Computed values

## sulvanite NbCu$_{3}$Te$_{4}$ [P-43m], interstitial H ($\mathrm{H_{i}}$)
DFT-HSE06 results
transition level above valence band (+1/0): 0.59 eV
transition level below conduction band (+1/0): 0.93 eV
transition level above valence band (0/-1): 0.76 eV
transition level below conduction band (0/-1): 0.77 eV

## AgYTe$_{2}$ [P-42$_{1}$m], Ag vacancy defect ($\mathrm{Vac_{Ag}}$)
r2SCAN+rVV10 with HSE06 band edges results
transition level above valence band (0/-1): 0.02 eV
transition level below conduction band (0/-1): 1.43 eV

## TiGeO$_{4}$ [Cmmm], Ti-site Nb ($\mathrm{Nb_{Ti}}$)
DFT-HSE06 results
remark: further charges may be stable
transition level above valence band (+1/0): 2.74 eV
transition level below conduction band (+1/0): 0.15 eV

## Mg2CdZnO4 [I-42m], N on O's site
DFT-HSE06 results
transition level above valence band (+1/0): 0.67 eV
transition level below conduction band (+1/0): 2.31 eV
transition level above valence band (0/-1): 2.14 eV
transition level below conduction band (0/-1): 0.85 eV